[PBEsol] Bi monomer at a close-packed step on V(110) (remark: the adatom is metastable, as it's lower once it enters or rearranges the surface): distance to the nearest V atom (at the step's foot) = 2.76 Å, Bader charge (at the step's foot) = -0.59 e, magnitude of its Hirshfeld spin moment (at the step's foot) = 0.00 μB